Calculated properties

crystal, case, functional, remark, result
SiH4 adsorbed on bare zinc-blende ZnS(110), "coverage 0.82 per nm², intact", r²SCAN+rVV10, this method missed its lab check, adsorbate binding energy Eb (more negative = stronger binding) -0.39 eV
adsorbed SiCl4 on clean AlN(10-10), "undissociated, 1.08 molecules/nm²", RPBE-D3//r²SCAN+rVV10, "not checked against measurements; at best metastable, as a reacted form is lower in r2SCAN+rVV10", adsorbate binding energy Eb (more negative = stronger binding) -0.63 eV
"SiH(NMe2)3 adsorbed on a free monolayer of MoS2, with one top S in 16 missing", "undissociated, 0.72 molecules/nm²", HSE06-D3//r²SCAN+rVV10, "not checked against measurements; the gap nearly closes, so it's sensitive to the cell and method", adsorbate binding energy Eb (more negative = stronger binding) -0.96 eV
SiMe2(NMe2)2 adsorbed on bare bixbyite Y2O3(111), "undissociated, 0.52 molecules/nm²", HSE06-D3//r²SCAN+rVV10, not checked against measurements, adsorbate binding energy Eb (more negative = stronger binding) -1.78 eV
"NiCp2 adsorbed on bare NiSi(010), in the setting Pnma, whose b is the shortest axis", "coverage 0.89 per nm², intact", r²SCAN+rVV10, "not checked against measurements; partly dissociated, with a bond stretched by over 18%; the thin slab distorts; the surface is metastable, as it has a lower form", adsorbate binding energy Eb (more negative = stronger binding) -2.11 eV
RuF4 on RuAl(100) with Al termination and an F precoverage of 11.2 per nm², simulation cell of 1.07 nm² in the surface plane, optB88-vdW//rev-vdW-DF2, "the same calculation in rev-vdW-DF2 missed its lab check on clean surfaces; the surface itself rearranges; the layer rearranges into a higher form than its reference, and a lower one may exist", adsorption energy ΔE_ads (exothermic negative) -5.28 eV; shift in adsorption energy vs. the clean surface (positive if weaker) 3.34 eV
Al(CH3)2Cl* on Mo(321), -, RPBE//rev-vdW-DF2, "the same calculation in rev-vdW-DF2 missed its lab check; some starts fell apart, so it may be short-lived", "adsorption energy ΔE_ads (exothermic negative) -1.40 eV; formation energy relative to Al(s), CH4(g), HCl(g) and H2(g) -1.15 eV"
CH3CHO adsorbed on Cu(111), -, optB88-vdW//rev-vdW-DF2, the same calculation in rev-vdW-DF2 missed its lab check, "adsorption energy ΔE_ads (exothermic negative) -0.41 eV; E_form (ref. CH4(g), H2O(g), H2(g)) 2.08 eV"
"1,2,4-triazole adsorbed on hydroxylated α-Al2O3(0001), with 15.3 bridging OH per nm²", "undissociated, 0.73 molecules/nm²", rev-vdW-DF2//r²SCAN+rVV10, not checked against measurements, adsorbate binding energy Eb (more negative = stronger binding) -0.82 eV
"acetic acid adsorbed on hydroxylated rutile SnO2(110), with 4.7 terminal OH and 4.7 bridging OH per nm²", "undissociated, 0.78 molecules/nm²", ωB97M-V//r²SCAN+rVV10, not checked against measurements; depends on the slab's thickness, adsorbate binding energy Eb (more negative = stronger binding) -0.75 eV
"MoO2Cl2 adsorbed on hydroxylated monoclinic HfO2(-111), with 2.3 terminal OH, 2.3 bridging OH and 2.3 H2O per nm²", "coverage 0.76 per nm², intact", r²SCAN+rVV10, not checked against measurements; a bond of the surface opens, adsorbate binding energy Eb (more negative = stronger binding) -2.31 eV
SiH3N(CH3)2 adsorbed on Si-terminated CoSi2(111), -, optB88-vdW//rev-vdW-DF2, the same calculation in rev-vdW-DF2 missed its lab check, "adsorption energy ΔE_ads (exothermic negative) -1.03 eV; formation energy referenced to gas-phase CH4, NH3, SiH4 and H2 0.54 eV"
"CoCp(CO)2 adsorbed on bare α-quartz SiO2(0001), closed by siloxane bridges", "undissociated, 0.70 molecules/nm²", HSE06-D3//r²SCAN+rVV10, not checked against measurements, adsorbate binding energy Eb (more negative = stronger binding) -0.60 eV
cyclo-CH2CH2CH2CH2CH2CH2 adsorbed on Rh(211), -, r²SCAN+rVV10//rev-vdW-DF2, the same calculation in rev-vdW-DF2 missed its lab check; the slab's lower magnetic state isn't used, adsorption energy ΔE_ads (exothermic negative) -0.99 eV; ΔEf [CH4(g)/H2(g) reference] 3.36 eV
OH on GaN(0001) with the top Ga atoms 75% NH2- and 25% NH3-covered, "undissociated, 0.95 molecules/nm²", rev-vdW-DF2//r²SCAN+rVV10, "not checked against measurements; the slab has an unscreened polarization field; at best metastable, as a reacted form is lower in r2SCAN+rVV10", adsorbate binding energy Eb (more negative = stronger binding) -0.81 eV
SiBr2I2 adsorbed on Si-terminated C49-TiSi2(021) (axes a < c < b), -, optB88-vdW//rev-vdW-DF2, "the same calculation in rev-vdW-DF2 missed its lab check; some starts fell apart, so it may be short-lived", "adsorption energy ΔE_ads (exothermic negative) -0.69 eV; formation energy referenced to gas-phase HBr, SiH4, HI and H2 -3.59 eV"
N2H4 on 4H-SiC(0001) terminated by one H atom per surface Si atom, "undissociated, 1.02 molecules/nm²", r²SCAN+rVV10, not checked against measurements, adsorbate binding energy Eb (more negative = stronger binding) -0.19 eV
"benzene adsorbed on bare θ-TaN(0001), ending in Ta", "coverage 1.12 per nm², intact", rev-vdW-DF2, "the same calculation in r2SCAN+rVV10 missed its lab check; the surface is metastable, as it has a lower form", adsorbate binding energy Eb (more negative = stronger binding) -3.22 eV
NH2/β-Ga2O3(010) (clean surface), "undissociated, 0.73 molecules/nm²", r²SCAN+rVV10, "not checked against measurements; the gap nearly closes, so it's sensitive to the cell and method; the surface is metastable, as it has a lower form", adsorbate binding energy Eb (more negative = stronger binding) -3.02 eV
CuCl adsorbed on Al-terminated θ-CuAl2(001) precovered with 2.7 Al per nm², simulation cell of 1.46 nm² in the surface plane, r²SCAN+rVV10//rev-vdW-DF2, the same calculation in rev-vdW-DF2 missed its lab check on clean surfaces; the surface itself rearranges; an adsorbed state may be short-lived, adsorption energy ΔE_ads (exothermic negative) -4.43 eV
benzene adsorbed on amorphous Si3N4 with 4.3 NH2 and 4.3 NH per nm², "undissociated, 0.86 molecules/nm²", HSE06-D3//r²SCAN+rVV10, "not checked against measurements; one small patch, and a learned potential made the glass; the surface is metastable, as it has a lower form", adsorbate binding energy Eb (more negative = stronger binding) -0.63 eV
"N2O on the Ge(100)-(2×1):Cl surface, one Cl on every dimer atom", "undissociated, 0.78 molecules/nm²", HSE06-D3//r²SCAN+rVV10, not checked against measurements, adsorbate binding energy Eb (more negative = stronger binding) -0.21 eV
EtOH adsorbed on bare InP(110), "undissociated, 0.68 molecules/nm²", HSE06-D3//r²SCAN+rVV10, the same calculation in r2SCAN+rVV10 missed its lab check, adsorbate binding energy Eb (more negative = stronger binding) -1.05 eV
"GeH4 adsorbed on Si(100)-(2×1), with one F on each dimer atom", "coverage 0.85 per nm², intact", rev-vdW-DF2//r²SCAN+rVV10, not checked against measurements, adsorbate binding energy Eb (more negative = stronger binding) -0.20 eV
SiH3CH3/CoSi(100) with mixed Co/Si termination, -, optB88-vdW//rev-vdW-DF2, the same calculation in rev-vdW-DF2 missed its lab check, "adsorption energy ΔE_ads (exothermic negative) -1.11 eV; E_form (ref. CH4(g), SiH4(g), H2(g)) -0.87 eV"
"AlMe3 adsorbed on TiN(111), with a full layer of NH in the places of the next N", "coverage 1.08 per nm², intact", rev-vdW-DF2, "not checked against measurements; an idealized termination; counts from the monomer, though the vapour can be largely dimers", adsorbate binding energy Eb (more negative = stronger binding) -0.80 eV
"benzotriazole adsorbed on hydroxylated anatase TiO2(001), with 4.7 terminal OH per nm²", "undissociated, 0.78 molecules/nm²", rev-vdW-DF2//r²SCAN+rVV10, not checked against measurements; the real surface's reconstruction is left out, adsorbate binding energy Eb (more negative = stronger binding) -0.96 eV
adsorbed AlBr2I on Al-terminated Al3Ta(110), -, RPBE//rev-vdW-DF2, the same calculation in rev-vdW-DF2 missed its lab check, "adsorption energy ΔE_ads (exothermic negative) -1.53 eV; formation energy relative to Al(s), HBr(g), HI(g) and H2(g) -4.36 eV"
"adsorbed H2 on tetragonal MoSi2(112) (Si termination, 14.5 O/nm² preadsorbed)", simulation cell of 1.24 nm² in the surface plane, optB88-vdW//rev-vdW-DF2, the same calculation in rev-vdW-DF2 missed its lab check on clean surfaces; the surface itself rearranges; the layer has a lower arrangement that the search missed; may include a further rebuilding of the surface, adsorption energy ΔE_ads (exothermic negative) -0.12 eV; shift in adsorption energy vs. the clean surface (positive if weaker) -0.04 eV
"SiMe3(NHSiMe3) adsorbed on Ru(0001), with a quarter layer of O in hcp hollows (2×2)", "undissociated, 0.99 molecules/nm²", vdW-DF2, not checked against measurements, adsorbate binding energy Eb (more negative = stronger binding) -0.84 eV
AlCl3 adsorption on the pristine WC(0001) slab with W termination, "undissociated, 1.14 molecules/nm²", vdW-DF2, "the same calculation in r2SCAN+rVV10 missed its lab check; counts from the monomer, though the vapour can be largely dimers; at best metastable, as a reacted form is lower in r2SCAN+rVV10", adsorbate binding energy Eb (more negative = stronger binding) -1.64 eV
SiMe4 adsorbed on amorphous InGaZnO4 with 6.9 OH per nm², "undissociated, 0.86 molecules/nm²", RPBE-D3//r²SCAN+rVV10, "not checked against measurements; one small patch, and a learned potential made the glass; the surface is metastable, as it has a lower form", adsorbate binding energy Eb (more negative = stronger binding) -0.64 eV